According to PBEsol, CaCo2Sn2 (I4/mmm) has a lowest q = 0 optical phonon frequency ν_opt (minus sign if imaginary) of 81.91 cm⁻¹.